Simulation summary

compound, symmetry, functional, result
BaMnPuSe4 (barium manganese plutonium selenide), P21/m, r2SCAN+rVV10, average Bader volume per Ba atom 26.9 Å^3; average Bader volume per Mn atom 13.0 Å^3; average Bader volume per Pu atom 21.4 Å^3; average Bader volume per Se atom 31.8 Å^3
BiRuO4 (bismuth ruthenium oxide), Cmcm, DFT (r2SCAN), average Bader volume per Bi atom 18.7 Å^3; average Bader volume per Ru atom 9.7 Å^3; average Bader volume per O atom 12.3 Å^3
BaIr4Se8 (barium iridium selenide), C2/m, DFT (r2SCAN), average Bader volume per Ba atom 27.4 Å^3; average Bader volume per Ir atom 17.7 Å^3; average Bader volume per Se atom 22.6 Å^3
NaAuP2 (sodium gold phosphide), C2/c, DFT (r2SCAN), average Bader volume per Na atom 9.4 Å^3; average Bader volume per Au atom 27.6 Å^3; average Bader volume per P atom 22.1 Å^3